Calculated properties

1. kotoite (Mg₃(BO₃)₂), substitutional Sm on the Mg site, Wyckoff 4f, x = 0, y = 0.5, z = 0.19: r2SCAN with HSE06 band edges (remark: further charges may be stable) emission linewidth at 300 K for hole capture by the -1 charge state 1.10 eV
2. In4Sr (C2/m, monoclinic), (010) surface plane, top layer In4Sr, then In4Sr: DFT-r2SCAN displacement of surface strontium atoms away from the middle of the slab -0.13 Å
3. Ga5Ba6O (R-3c, rhombohedral), (10-14) surface plane, top layer Ba, then 2 Ga: DFT-r2SCAN WF 2.15 eV
4. ReNa3Rb2O6 (C2/m, monoclinic), Pr_Na center, 4h position, fractional coordinates 0, 0.17, 0.5, optimal growth conditions for forming this defect: r2SCAN with HSE06 band edges (remark: further charges may be stable) energy of defect formation with the Fermi level at the gap centre -1.36 eV